First-principles data

AM05 run on (010)-oriented Sr6N2OF3 surface (space group C2/m, monoclinic), 5.6 Å thick layer (remark: doubtful: the average over energy may be far from the value at the Fermi level itself, and can even change the other way) finished: electronic density of states near the Fermi level (within about 0.2 eV) = 0.164 states/eV per atom
GAM run on Ti4CuGa5 (space group P4/m, tetragonal) finished: electronic density of states near the Fermi level (within about 0.2 eV) = 0.696 states/eV per atom
v2-sregTM run on FePt2Au (space group P4/mmm), (110) surface, 3.9 Å film finished: electronic density of states near the Fermi level (within about 0.2 eV) = 0.775 states/eV per atom, electron spin polarization in an energy window around E_F = -48.46 %, maximum local spin moment = 3.249 μB
TM run on (100)-oriented tetragonal CePdAl3 surface, 4.3 Å thick layer finished: electronic density of states near the Fermi level (within about 0.2 eV) = 1.864 states/eV per atom
v2-sregTM run on (010)-oriented ScTa2Ru surface (space group Immm, orthorhombic), 9.0 Å thick layer finished: electronic density of states near the Fermi level (within about 0.2 eV) = 0.882 states/eV per atom
DFT (PBEsol) run on (110)-oriented SrRhAuGa2 surface (space group P4/nmm, tetragonal), 4.4 Å thick layer finished: electronic density of states near the Fermi level (within about 0.2 eV) = 0.624 states/eV per atom
DFT (r2SCAN) run on (100)-oriented HfGeTe surface (space group P4/nmm, tetragonal), 5.8 Å thick layer finished: electronic density of states near the Fermi level (within about 0.2 eV) = 0.638 states/eV per atom
HSE06+D3(BJ) run on ZrTaSnSe6 (space group Cm, monoclinic), nanosheet, 2 monolayers finished: electronic density of states near the Fermi level (within about 0.2 eV) = 0.195 states/eV per atom
DFT (PBEsol) run on Sr6Pt2Pd (space group P-31m, trigonal) finished: electronic density of states near the Fermi level (within about 0.2 eV) = 0.496 states/eV per atom, G_H = 12.65 GPa, isotropic Young's modulus in the Voigt–Reuss–Hill (VRH) scheme = 33.21 GPa, elastic stiffness coefficient c11 = 44.88 GPa, elastic stiffness coefficient c12 = 21.63 GPa, elastic stiffness coefficient c13 = 22.04 GPa
DFT (r2SCAN) run on thorium(IV) carbide (ThC), film with its surfaces parallel to the (001) planes, thickness ~8 Å, Y replacing the outermost Th atoms finished: electronic density of states near the Fermi level (within about 0.2 eV) = 0.820 states/eV per atom
DFT (PBEsol) run on (100)-oriented Ni5Al3 surface (space group Pbam, orthorhombic), 12.4 Å thick layer finished: electronic density of states near the Fermi level (within about 0.2 eV) = 0.521 states/eV per atom
v2-sregTM run on (100)-oriented Y2HfGa2 surface (space group P4/mbm, tetragonal), 18.2 Å thick layer finished: electronic density of states near the Fermi level (within about 0.2 eV) = 1.058 states/eV per atom
DFT (r2SCAN) run on (100)-oriented ZrIn3 surface (space group I4/mmm, tetragonal), 6.3 Å thick layer (remark: doubtful) finished: electronic density of states near the Fermi level (within about 0.2 eV) = 0.736 states/eV per atom
hybrid DFT (HSE06) run on MgRuAs (space group P-62m) finished: electronic density of states near the Fermi level (within about 0.2 eV) = 0.242 states/eV per atom
HISS+SOC run on (100)-oriented LaRhSn3 surface (space group I4mm, tetragonal), 9.5 Å thick layer finished: electronic density of states near the Fermi level (within about 0.2 eV) = 0.370 states/eV per atom
DFT (r2SCAN) run on (110)-oriented Y2Ni3 surface (space group Cmce, orthorhombic), 6.6 Å thick layer finished: electronic density of states near the Fermi level (within about 0.2 eV) = 0.731 states/eV per atom
rev-vdW-DF2 run on (001)-oriented Hf2Nb2C3 surface (space group C2/m, monoclinic), 10.7 Å thick layer finished: electronic density of states near the Fermi level (within about 0.2 eV) = 0.605 states/eV per atom
hybrid DFT (HSE06) run on Ni2AuSn (space group I4/mmm, tetragonal) finished: electronic density of states near the Fermi level (within about 0.2 eV) = 0.337 states/eV per atom
HISS run on (0001)-oriented Ag6Al surface (space group R-3, rhombohedral), 11.6 Å thick layer finished: electronic density of states near the Fermi level (within about 0.2 eV) = 0.292 states/eV per atom
r2SCAN+D3(BJ)-ATM run on (100)-oriented V5Al3 surface (space group I4/mmm, tetragonal), 3.7 Å thick layer finished: electronic density of states near the Fermi level (within about 0.2 eV) = 1.167 states/eV per atom
vdW-DF-C09 run on (11-20)-oriented SrMgPd2 surface (space group R-3m, rhombohedral), 4.5 Å thick layer finished: electronic density of states near the Fermi level (within about 0.2 eV) = 0.505 states/eV per atom
OFR2 run on Ta2WCo9, film with its surfaces parallel to the (0001) planes, ~12 Å thick ({111} of the parent cubic lattice) finished: electronic density of states near the Fermi level (within about 0.2 eV) = 1.128 states/eV per atom
HISS run on Ti3VC2N2 (space group Cm), (010) surface, 5.9 Å film finished: electronic density of states near the Fermi level (within about 0.2 eV) = 0.318 states/eV per atom
DFT (r2SCAN) run on (100)-oriented MgPt2Ni surface (space group I4/mmm, tetragonal), 7.8 Å thick layer finished: electronic density of states near the Fermi level (within about 0.2 eV) = 0.595 states/eV per atom, maximum local spin moment = 1.119 μB
r2SCAN+SOC run on (100)-oriented V3PtN surface (space group C2/m, monoclinic), 8.8 Å thick layer finished: electronic density of states near the Fermi level (within about 0.2 eV) = 0.881 states/eV per atom
SCAN+rVV10 run on Rb2LaOsO6 (space group Fm-3m) finished: electronic density of states near the Fermi level (within about 0.2 eV) = 0.445 states/eV per atom
SCAN+rVV10 run on HfTaSi (space group P4/nmm), (100) surface, 7.6 Å film finished: electronic density of states near the Fermi level (within about 0.2 eV) = 0.973 states/eV per atom
hybrid DFT (HSE06) run on V3Cr (space group P4/mmm), (110) surface, 8.2 Å film finished: electronic density of states near the Fermi level (within about 0.2 eV) = 0.737 states/eV per atom
r2SCAN+SOC run on (110)-oriented ordered Ta2W0.5Mo2.5 surface (space group P4/mmm, tetragonal), 4.5 Å thick layer finished: electronic density of states near the Fermi level (within about 0.2 eV) = 1.196 states/eV per atom
HISS run on (001)-oriented EuIrSn2 surface (space group Cmcm, orthorhombic), 7.5 Å thick layer finished: electronic density of states near the Fermi level (within about 0.2 eV) = 0.397 states/eV per atom, electron spin polarization in an energy window around E_F = 7.04 %, maximum local spin moment = 6.951 μB
vdW-DF-C09 run on (101)-oriented MgLa2Cu2 surface (space group P4/mbm, tetragonal), 5.2 Å thick layer finished: electronic density of states near the Fermi level (within about 0.2 eV) = 1.114 states/eV per atom
DFT (PBEsol) run on lanthanum metal (La), film with its surfaces parallel to the (0001) planes, thickness ~15 Å, Ca replacing the outermost La atoms finished: electronic density of states near the Fermi level (within about 0.2 eV) = 2.285 states/eV per atom